First-principles data

At the PBEsol level, the Ga_Sn defect in Np-Ir-Sn compound NpIrSn (P6̄2m, No. 189) (x_Ga = 16.7%) shows an average DOS within approximately ±0.4 eV of the Fermi level of 2.114 states/eV per atom, a spin polarization near the Fermi level of 78.66 %, a M_tot per cell of 19.86 μ_B and a largest local spin magnetic moment μ_spin of 3.182 μ_B.

At the PBEsol level, the Pt_Cu defect in L12 AuCu₃ (Pm3̄m, No. 221) (1/24 substitution) shows an average DOS within approximately ±0.4 eV of the Fermi level of 0.298 states/eV per atom.

At the PBEsol level, La2Ir4InAs3 (P-4m2) shows an average DOS within approximately ±0.4 eV of the Fermi level of 0.495 states/eV per atom.

According to LDA, a neutral Bi vacancy in Pd3Au4Bi (I4/mmm) (32-atom cell) has an average DOS within approximately ±0.4 eV of the Fermi level of 0.553 states/eV per atom.

At the HSE06 level, the neutral V_Cr defect in Ta-Cr compound Ta₄Cr₃ (P6/mmm, No. 191) (28-atom supercell) shows an average DOS within approximately ±0.4 eV of the Fermi level of 0.640 states/eV per atom.

According to r²SCAN+SOC, the neutral V_Ga defect in Mg-Hf-Rh-Ga compound MgHfRhGa (F4̄3m, No. 216) (32-atom supercell) has an average DOS within approximately ±0.4 eV of the Fermi level of 0.470 states/eV per atom.

At the r²SCAN level, the Ba-Pt-Ga compound BaPtGa₂ (R3̄m, No. 166) shows an average DOS within approximately ±0.4 eV of the Fermi level of 0.650 states/eV per atom.

According to r²SCAN, the Co-Cu-Al compound Co₃Cu₂Al₂ (R3m, No. 160) has an average DOS within approximately ±0.4 eV of the Fermi level of 0.606 states/eV per atom, a spin polarization near the Fermi level of -48.42 % and a largest local spin magnetic moment μ_spin of 1.962 μ_B.

According to TM, LaNiSb₂ (lanthanum nickel antimonide) (P4/nmm, No. 129) has an average DOS within approximately ±0.4 eV of the Fermi level of 0.604 states/eV per atom.

At the BLYP level, the Hf-Cu compound Hf₅Cu₃ (P4/mmm, No. 123) shows an average DOS within approximately ±0.4 eV of the Fermi level of 0.757 states/eV per atom.

According to AM05, Rh₂InSi (rhodium indium silicide) (P4/mmm, No. 123) has an average DOS within approximately ±0.4 eV of the Fermi level of 0.330 states/eV per atom.

At the HSE12s level, the Ba-Ir-Al-Ga compound Ba₄Ir₂AlGa (Pm, No. 6) shows an average DOS within approximately ±0.4 eV of the Fermi level of 0.825 states/eV per atom and a mixing energy relative to Ba₂IrAl and Ba₂IrGa in the R3m structure of -0.567 meV per atom.

According to HSE06, the neutral Pt_Yb defect in half-Heusler YbPtSb (24-atom supercell) has an average DOS within approximately ±0.4 eV of the Fermi level of 1.066 states/eV per atom.

According to optB86b-vdW, Sr₅Ga₂Sb (strontium gallium antimonide) (Fmmm, No. 69) has an average DOS within approximately ±0.4 eV of the Fermi level of 0.846 states/eV per atom.

According to BEEF-vdW, the neutral Rh_Ga defect (next to 3 Pd, 2 Rh and 6 Ti) in Ti-Rh-Pd-Ga compound Ti₂RhPdGa₂ (P6̄m2, No. 187) (36-atom supercell) has an average DOS within approximately ±0.4 eV of the Fermi level of 0.655 states/eV per atom.

According to PBEsol, the neutral Hᵢ defect in Hf-Pd-Cu compound HfPdCu (P4/nmm, No. 129) (24-atom supercell) has an average DOS within approximately ±0.4 eV of the Fermi level of 0.310 states/eV per atom.

At the BLYP level, the Pt-Al compound Pt₃Al (P4/mbm, No. 127) shows an average DOS within approximately ±0.4 eV of the Fermi level of 0.546 states/eV per atom.

According to r²SCAN+D3(BJ)+SOC, Au substituting for Ag in MgY2Ag (Fm-3m) (1 in 8) has an average DOS within approximately ±0.4 eV of the Fermi level of 0.858 states/eV per atom.

At the r²SCAN level, the neutral Mg_Ir defect in Mg-Ti-Ir-Rh compound MgTiIrRh (F4̄3m, No. 216) (32-atom supercell) shows an average DOS within approximately ±0.4 eV of the Fermi level of 0.280 states/eV per atom.

According to r²SCAN, Nb substituting for Y in tetragonal YC2 (I4/mmm) (1 in 8) has an average DOS within approximately ±0.4 eV of the Fermi level of 0.261 states/eV per atom.

At the HSE06 level, the neutral Pd_Mg defect in Mg₂Pd₃As₂ (magnesium palladium arsenide) (C2/m, No. 12) (28-atom supercell) shows an average DOS within approximately ±0.4 eV of the Fermi level of 0.299 states/eV per atom.

According to r²SCAN, the Pd-Al-In compound Pd₆AlIn (Fm3̄m, No. 225) has an average DOS within approximately ±0.4 eV of the Fermi level of 0.702 states/eV per atom, a G_VRH of 46.29 GPa, an aggregate Young's modulus Y (VRH) of 127.4 GPa, a C11 of 198.7 GPa, a C12 of 157.1 GPa and a C44 of 78.36 GPa.

According to OFR2, Hf3Ta2S5Se5 (P3m1) has an average DOS within approximately ±0.4 eV of the Fermi level of 0.325 states/eV per atom.

At the optPBE-vdW level, the Bi_Zr defect (next to 3 C and 3 N) in Hf₅Zr₂C₃N₄ (Cm, No. 8) (1/6 substitution) shows an average DOS within approximately ±0.4 eV of the Fermi level of 0.233 states/eV per atom.